DFT results

According to r2SCAN+rVV10, CsAl(CN$_{2}$)$_{2}$ [No. 122] has a net magnetic moment of 0.00 μB per atom.

At the DFT-r2SCAN level, Pt$_{3}$Ga [No. 63] shows a net magnetic moment of 0.00 μB per atom.

At the DFT-r2SCAN level, KBaCu$_{2}$Te$_{4}$ [No. 107] shows a net magnetic moment of 0.00 μB per atom.

According to DFT-r2SCAN, Sc$_{2}$In$_{3}$Pb$_{3}$ [No. 115] has a net magnetic moment of 0.00 μB per atom.